Computed values

formula & space group & system & functional & result \\
\hline
PtNi$_{4}$Al$_{5}$ & P4/m & -1% equibiaxial strain in (001) & r2SCAN meta-GGA & density of states within about 0.2 eV of the Fermi level 0.394 states/eV per atom; energy relative to the unstrained cell 1.270 meV/atom; mean in-plane stress, positive in tension -1.338 GPa \\
Co$_{3}$Ga & Cmcm & spin polarization neglected & r2SCAN meta-GGA & density of states within about 0.2 eV of the Fermi level 1.879 states/eV per atom; energy relative to the ferromagnetic start 359.8 meV per Co atom \\
NbPtSi & Imma & - & DFT (PBEsol) & density of states within about 0.2 eV of the Fermi level 0.439 states/eV per atom \\
TiNi$_{2}$Si$_{6}$ & P$\bar{3}$m1 & - & DFT (PBEsol) & density of states within about 0.2 eV of the Fermi level 0.401 states/eV per atom \\